* bare TiN(100) slab, reaction RuO4 → RuO3* + O* at a full inhibitor layer of 3-hexyne (bound by hexyne → C6H9* + ½ H2; 2.8 per nm²), less one molecule per cell,, cell footprint 1.78 nm², gas pressure set to 10 Pa: transition-state theory on rev-vdW-DF2//r²SCAN+rVV10 (remark: not checked against measurements; from a constrained structure, not a true saddle; its electronic state is in doubt; no saddle was found; with estimated vibrations) decadic logarithm of the reaction probability per incident molecule at 250 °C 0.0